Computed values

Formula & Space group & System & Functional & Remark & Vacuum work function [eV] & lab value \\
\hline
Co & P63/mmc & (4-1-30) surface, unreconstructed, terrace ending in a close pair of planes, vicinal to (10-10), second lowest-energy edge termination in PBEsol, whose least coordinated atom is Co with 5 neighbours & r2SCAN+rVV10 on rescaled PBEsol geometries & not checked against measurements & 4.44 & Co (phase not stated): work function 5 eV (typical literature value) \\